Calculated properties

Formula, Space group, System, Functional, Remark, Isotropic ²⁹Si hyperfine coupling a [MHz], Axial ²⁹Si hyperfine coupling b (A∥ = a + 2b) [MHz]
orthorhombic Si2N2O, Cmc21, "defect pair of an aluminum atom occupying a silicon lattice site and an aluminum atom occupying a silicon lattice site (Al(Si)–Al(Si)), charge 0, spin 1, about C1 symmetry, nucleus: Si with 1 O at 1.61 Å and 3 N at 1.67 to 1.77 Å, 3.38 Å from the atom with the most spin", r2SCAN on HSE06 geometries, the isotropic part lacks core polarization, 12.9, 0.26
c-Si, -, "defect pair of a substitutional gold impurity and the manganese interstitial (Au(Si)–Mn(i)), charge +1, spin 3/2, about C3v symmetry, nucleus: Si with 4 Si at 2.34 to 2.42 Å and 1 Mn at 2.51 Å, 2.51 Å from the atom with the most spin, mean of 3 alike", r2SCAN on HSE06 geometries, may be spin-contaminated; sensitive to the k-mesh; the isotropic part lacks core polarization, 0.77, 2.13